Calculated properties

Q: What does RPBE on r²SCAN+rVV10 geometries give for a polar o-phase (Pca21) Hf<sub>0.5</sub>Zr<sub>0.5</sub>O<sub>2</sub> (111) layer between two grounded Pt (111) contacts (6 cation planes thick, ordered alloy, fcc Pt strained to fit the film, abrupt single-domain model, polarization counted from cubic fluorite, with Al in place of all the outermost cations and 1/2 O removed for each outermost cation at its top interface) (remark: not checked against measurements; an electrode reconstructed; an energy is sensitive to the k-mesh)?
A: The ΔE (P<sub>up</sub> state minus P<sub>down</sub> state) is 0.07 J m⁻².